## ZnCu2GeTe4 (1 1 1) surface [I-42m, no. 121]
DFT (r2SCAN) results
specific surface energy: 0.4 J/m^2

## TaTi7Ca32N32 (1 1 1) surface [P1, no. 1]
DFT (r2SCAN) results
specific surface energy: 1.2 J/m^2

## Zr3SiO8 (1 1 2) surface [I-42m, no. 121]
DFT (r2SCAN) results
specific surface energy: 1.5 J/m^2

## ordered Mg0.5Cd0.5Te (1 0 0) surface [I-42d, no. 122]
r²SCAN+rVV10 results
specific surface energy: 0.5 J/m^2

## LiAlS2 [Pna21], (010) surface
r²SCAN+rVV10 results
specific surface energy: 0.8 J/m^2

## TlBC4N4 (1 0 1) surface [I41/a, no. 88]
r²SCAN+rVV10 results
specific surface energy: 0.2 J/m^2

## CrHoO3 (0 0 1) surface [Pnma, no. 62]
r²SCAN+U results
specific surface energy: 1.9 J/m^2

## SnIn2CdN4 (0 0 1) surface [I-42m, no. 121]
DFT (r2SCAN) results
specific surface energy: 1.7 J/m^2

## ordered Mg0.5Zn0.5Te0.5S0.5 (10-10) surface [P3m1, no. 156]
r²SCAN+rVV10 results
specific surface energy: 0.5 J/m^2

## Pb3Sr9O2 (01-11) surface [P-3m1, no. 164]
DFT (r2SCAN) results
remark: perhaps lowered by a distortion
specific surface energy: 0.6 J/m^2

## AlYGeO5 (1 0 0) surface [Pbam, no. 55]
DFT (r2SCAN) results
specific surface energy: 1.6 J/m^2

## Gd4Bi3 [I-43d], (321) surface
r²SCAN+rVV10 results
specific surface energy: 1.0 J/m^2

## ScRhO3 [P21/c], (10-2) surface
DFT (r2SCAN) results
specific surface energy: 2.0 J/m^2

## SnPtSc (10-12) surface [P-62c, no. 190]
DFT (r2SCAN) results
specific surface energy: 1.2 J/m^2

## hexagonal C40 TiSi2 (0001) surface
DFT (r2SCAN) results
specific surface energy: 1.9 J/m^2

## Ga16Pd7Sc6 (1 1 1) surface [Fm-3m, no. 225]
DFT (r2SCAN) results
specific surface energy: 1.2 J/m^2

## ordered In2Sn0.25Si1.75O7 (1 0 0) surface [Cm, no. 8]
DFT (r2SCAN) results
remark: may be polar
specific surface energy: 1.2 J/m^2

## Ru2CeCP (1 1 0) surface [Cmcm, no. 63]
DFT (r2SCAN) results
specific surface energy: 1.8 J/m^2

## SnAg2Se3 (1 1 -1) surface [Cc, no. 9]
r²SCAN+rVV10 results
specific surface energy: 0.5 J/m^2

## AlCdCuTe3 (1 3 -3) surface [Cc, no. 9]
DFT (r2SCAN) results
specific surface energy: 0.3 J/m^2

## Zr2HfC3 (10-12) surface [P-3m1, no. 164]
r²SCAN+rVV10 results
specific surface energy: 2.0 J/m^2

## AcAs5 (1 0 0) surface [P21/m, no. 11]
DFT (r2SCAN) results
specific surface energy: 0.3 J/m^2

## MnLi2SiS4 (1 1 2) surface [I-4, no. 82]
DFT (r2SCAN) results
specific surface energy: 0.7 J/m^2

## GaZnMg (0 0 1) surface [C2/m, no. 12]
DFT (r2SCAN) results
specific surface energy: 0.8 J/m^2

## HfAsSe [Immm], (011) surface
r²SCAN+rVV10 results
specific surface energy: 0.7 J/m^2

## FeZrP (1 1 2) surface [Pnma, no. 62], spin-unpolarized
DFT (PBEsol) results
specific surface energy: 2.3 J/m^2

## V3Ta2Ge (11-23) surface [P63/mmc, no. 194]
DFT (r2SCAN) results
specific surface energy: 2.8 J/m^2

## CuCdF4 [I4/mcm], (100) surface
r²SCAN+U+rVV10 results
specific surface energy: 0.7 J/m^2

## Al24RuTi7 (2 1 2) surface [P4/mmm, no. 123]
DFT (r2SCAN) results
specific surface energy: 1.8 J/m^2

## GaPtZr4 (1 1 2) surface [I422, no. 97]
DFT (r2SCAN) results
specific surface energy: 1.8 J/m^2

## Ti2SrO5 (0 1 0) surface [Cmcm, no. 63]
DFT (r2SCAN) results
specific surface energy: 0.7 J/m^2

## Sn3KTe4 (0 1 0) surface [Cmmm, no. 65]
r²SCAN+rVV10 results
specific surface energy: 0.3 J/m^2